Within r²SCAN ΔSCF, the O atom (of those within 4 Å) whose 1s level changes most at an O vacancy (charge +2) in am-In2O3 (remark: not checked against measurements; a learned potential made the glass; some sites aren't minima in HSE06; some sites include a lasting rearrangement of the glass) is found to have a scatter (1σ) of the core-level O 1s binding-energy shift (over 29 sites) of 0.38 eV.

Within HSE06 ΔSCF on r²SCAN geometries, the O atom (of those within 4 Å) whose 1s level changes most at an O vacancy holding one H (charge +1) in amorphous oxide with a metal composition of In:Ga:Zn = 3:1:2 (remark: not checked against measurements; a learned potential made the glass; some sites aren't minima in HSE06; some sites include a lasting rearrangement of the glass) is found to have a scatter (1σ) of the core-level O 1s binding-energy shift (over 21 sites) of 0.42 eV.

Within HSE06 ΔSCF on r²SCAN geometries, the O atom (of those within 4 Å) whose 1s level changes most at an O vacancy holding one H (charge -1; with two electrons trapped on metals) in amorphous InGaZnO4 of low density (5.53 g/cm³) (remark: not checked against measurements; a learned potential made the glass; some sites may ionize in a larger cell; some sites aren't minima in HSE06; some sites include a lasting rearrangement of the glass; most sites are probably less stable than at charge +1) is found to have a scatter (1σ) of the core-level O 1s binding-energy shift (over 29 sites) of 0.57 eV.

The O atom (of those within 4 Å) whose 1s level changes most at an O vacancy holding one H (charge +1) in am-Ga2O3 was studied in r²SCAN ΔSCF (remark: not checked against measurements; a learned potential made the glass; some sites include a lasting rearrangement of the glass), where its scatter (1σ) of the core-level O 1s binding-energy shift (over 24 sites) equals 0.43 eV.